First-principles data

HISS run on Si, Al_{Si}–Pt_{Si}, total magnetization (μB): 0 for q = +1, 1 for q = 0 (remark: such values missed their lab check) finished: Franck–Condon relaxation energy in charge state +1 after a vertical transition from charge state 0 = 0.16 eV, mean number of phonons emitted (Huang–Rhys factor) on relaxing in charge state +1 from the charge 0 geometry = 12, effective vibrational energy ħΩ of the charge +1 state along the +1/0 configuration coordinate = 14 meV, Franck–Condon relaxation energy in charge state 0 after a vertical transition from charge state +1 = 0.17 eV, mean number of phonons emitted (Huang–Rhys factor) on relaxing in charge state 0 from the charge +1 geometry = 13, effective vibrational energy ħΩ of the charge 0 state along the +1/0 configuration coordinate = 14 meV